Simulation summary

Calculations on a C atom (bonded to 3 H and C) of gaseous 1-ethylcyclopentadiene (EtCpH) (isolated molecule) with r2SCAN+rVV10 yield a bond length d(C-H) of 1.09 Å and a r(C-C) of 1.52 Å. Calculations on a C atom (in C3H9OSi; bonded to 3 H and Si; one of 2 alike) of reacted SiMe3(OMe) (split into C3H9OSi (on Al and O) and CH3 (on Al)) on Al2O3(0001) (α phase, clean surface) (coverage 0.73 per nm²) with r2SCAN+rVV10 (remark: other products may be lower) yield a bond length d(C-H) of 1.09 Å, a bond length d(C-Si) of 1.85 Å and a z coordinate relative to the highest non-hydrogen atom of the slab without adsorbate of 2.8 Å. Calculations on a C atom (bonded to H and 2 C, and to Si of the surface; one of 2 alike) of intact adsorbed pyrrole on bare Si(100), with buckled dimers (p(2×2)) (coverage 0.85 per nm²) with r2SCAN+rVV10 yield a bond length d(C-H) of 1.09 Å, a shortest C–C bond of 1.56 Å, a maximum C–C bond length of 1.58 Å, a distance from adsorbate C to the bonded surface Si atom of 1.97 Å and a z coordinate relative to the highest non-hydrogen atom of the slab without adsorbate of 1.3 Å. With r2SCAN+rVV10, we obtain for a C atom (bonded to 3 H and O) of intact adsorbed SiMe3(OMe) on clean TiN(100) surface (coverage 0.86 per nm²) a bond length d(C-H) of 1.09 Å, a bond length d(C-O) of 1.44 Å and a z coordinate relative to the highest non-hydrogen atom of the slab without adsorbate of 2.8 Å. With r2SCAN+rVV10, we obtain for a surface C atom (bonded to 2 H and Si, and to C of the adsorbate; 1.5 Å below the adsorbate-free surface's top heavy atom) beside reacted CF2 (turned into CHF2 (with H from the slab, on C)) on amorphous SiO2 with 4.1 Si-CH3 per nm² (coverage 0.69 per nm²) (remark: one small patch, and a learned potential made the glass; other products may be lower) a bond length d(C-H) of 1.09 Å, a bond length d(C-Si) of 1.86 Å and a surface–adsorbate C–C bond distance of 1.50 Å. Calculations on a C atom (in C2H5; bonded to 2 H and C, and to 2 Mo of the surface) of reacted GaEt3 (split into C4H10Ga (on O) and C2H5 (on Mo)) on Mo(110), with half a layer of O in threefold hollows (2×1) (coverage 0.89 per nm²) with r2SCAN+rVV10 (remark: other products may be lower) yield a bond length d(C-H) of 1.10 Å, a r(C-C) of 1.52 Å, a minimum C–Mo bond distance to the substrate of 2.30 Å, a longest C–Mo bond length to the surface of 2.43 Å and a z coordinate relative to the highest non-hydrogen atom of the slab without adsorbate of 0.9 Å. With r2SCAN+rVV10, we obtain for a C atom (bonded to 3 H and C; C-C 1.54 Å) of intact adsorbed AlEt3 on CoSi2(111) (bare, Si-Co-Si termination) (coverage 0.91 per nm²) (remark: at best metastable, as a reacted form is lower) a bond length d(C-H) of 1.09 Å and a z coordinate relative to the highest non-hydrogen atom of the slab without adsorbate of 2.7 Å. With r2SCAN+rVV10, we obtain for a C atom (in C8H20HfN2; bonded to 3 H and C; one of 4 alike) of the adsorbed product of the step O-H* + O-Hf(NEt2)3* → (O)2Hf(NEt2)2* + HNEt2 (earlier: Hf(NEt2)4 binds at O-H and loses NEt2 as HNEt2) on hydroxylated (-111) surface of monoclinic HfO2 with 2.3 terminal and 2.3 bridging OH groups per nm² (coverage 0.76 per nm²) (remark: the product may have lower forms) a bond length d(C-H) of 1.09 Å, a r(C-C) of 1.52 Å and a z coordinate relative to the highest non-hydrogen atom of the slab without adsorbate of 4.3 Å. Calculations on a C atom (in C4H4S; bonded to H and 2 C, and to Ru of the surface; one of 2 alike) of reacted thiophene (rearranged) on bare Ru(0001) (coverage 0.99 per nm²) with r2SCAN+rVV10 (remark: other products may be lower) yield a bond length d(C-H) of 1.09 Å, a shortest C–C bond of 1.43 Å, a maximum C–C bond length of 1.45 Å, a distance from adsorbate C to the bonded surface Ru atom of 2.18 Å and a z coordinate relative to the highest non-hydrogen atom of the slab without adsorbate of 2.1 Å. With r2SCAN+rVV10, we obtain for a C atom (bonded to H, O and 2 C) of intact adsorbed AlMe2(OiPr) on amorphous InGaZnO4 with 6.9 OH per nm² (coverage 0.86 per nm²) (remark: one small patch, and a learned potential made the glass; the surface is metastable, as it has a lower form; a bond of the surface opens) a bond length d(C-H) of 1.10 Å, a bond length d(C-O) of 1.45 Å, a shortest C–C bond of 1.51 Å, a maximum C–C bond length of 1.52 Å and a z coordinate relative to the highest non-hydrogen atom of the slab without adsorbate of 1.6 Å. Calculations on a C atom (in C5H7O2; bonded to H and 2 C) of reacted acetylacetone (enol) (split into C5H7O2 (on Zr) and H (on O)) on bare monoclinic ZrO2(-111) (coverage 0.75 per nm²) with r2SCAN+rVV10 (remark: other products may be lower) yield a bond length d(C-H) of 1.08 Å, a r(C-C) of 1.40 Å and a z coordinate relative to the highest non-hydrogen atom of the slab without adsorbate of 2.4 Å. With r2SCAN+rVV10, we obtain for a C atom (bonded to H, C and N; 3.0 Å above the adsorbate-free surface's top heavy atom) of intact adsorbed imidazole on bare Cu(111) (coverage 1.14 per nm²) a bond length d(C-H) of 1.08 Å, a r(C-C) of 1.36 Å and a bond length d(C-N) of 1.38 Å. Calculations on the H-C pair (H_i–C_O) in HfZrO4 (space group Pc) (polar orthorhombic phase, Hf and Zr in alternate (001) planes, charge +3, at a 3-fold site of O, C1 symmetry) with DFT-r2SCAN (remark: the structure may be metastable in r2SCAN) yield a C–H bond length at the defect of 1.095 Å and a total spin moment m_spin of 0 Bohr magnetons. Calculations on a C atom (in C3H9Si; bonded to 3 H and Si; one of 3 alike) of the adsorbed product of the step S-H* + SiMe3(NMe2) → S-SiMe3* + HNMe2 on zinc-blende ZnS(110), with one H2S for each top Zn, a third of them split into SH and H (coverage 0.82 per nm²) with r2SCAN+rVV10 (remark: the surface is metastable, as it has a lower form; the product may have lower forms) yield a bond length d(C-H) of 1.09 Å, a bond length d(C-Si) of 1.86 Å and a z coordinate relative to the highest non-hydrogen atom of the slab without adsorbate of 1.8 Å. With r2SCAN+rVV10, we obtain for a C atom (bonded to 3 H and C) of intact adsorbed butanal on amorphous Si3N4 with 4.3 NH2 and 4.3 NH per nm² (coverage 0.86 per nm²) (remark: one small patch, and a learned potential made the glass; the surface is metastable, as it has a lower form; at best metastable, as a reacted form is lower) a bond length d(C-H) of 1.09 Å, a r(C-C) of 1.52 Å and a z coordinate relative to the highest non-hydrogen atom of the slab without adsorbate of 2.4 Å. Calculations on a C atom (bonded to 3 H and O) of intact adsorbed MeOH on bare Co(0001) (coverage 1.19 per nm²) with r2SCAN+rVV10 yield a bond length d(C-H) of 1.09 Å, a bond length d(C-O) of 1.44 Å and a z coordinate relative to the highest non-hydrogen atom of the slab without adsorbate of 3.1 Å.